Calculated properties

When N on Si's site at the perfect screw dislocation in SiC (F-43m) (Burgers vector 1/2⟨110⟩, line along ⟨110⟩, core structure: glide set, reconstructed with a double period, one defect per 12.3 Å of line) is calculated with HSE06 on r2SCAN geometries (remark: the same calculation in r2SCAN missed its lab check in Si; the core shifts or is rebuilt, so it depends on the defects' spacing), the dislocation binding energy of the defect with charge +1, positive if attractive is 2.59 eV and the dislocation binding energy of the defect with charge 0, positive if attractive is 2.74 eV.
When interstitial zirconium atom at a 90° Shockley partial dislocation in Si (silicon) (Fd$\bar{3}$m) (Burgers vector 1/6⟨112⟩, line along ⟨110⟩, glide plane (111), core structure: glide set, with the single-period reconstruction, one defect per 15.4 Å of line) is calculated with DFT-r2SCAN (remark: this method missed its lab check; the clean core has a lower form, which was corrected for), the dislocation binding energy of the defect with charge +1, positive if attractive is 1.26 eV and the dislocation binding energy of the defect with charge 0, positive if attractive is 1.54 eV.